First-principles data

transition-state theory on r2SCAN+rVV10 (no better than guessing on published processes) run on bare Pt(111) surface relative to amorphous SiO2 with 4.1 OH nm⁻², initial uptake of dimethylbis(methylcyclopentadienyl)hafnium with no inhibitor, precursor at 10 Pa (remark: this method missed its lab check on sticking probabilities; first steps on ideal surfaces, not a film's selectivity; one patch of a glass that a learned potential made; the slab has a lower form; this approach missed its lab check on selectivity; uptake on Pt(111) may be too high) finished: log10 of the relative uptake rate on Pt(111) versus SiO2 at 150 °C = 0.7, log10 of the relative uptake rate on Pt(111) versus SiO2 at 250 °C = 1.7, log10 of the relative uptake rate on Pt(111) versus SiO2 at 350 °C = 2.4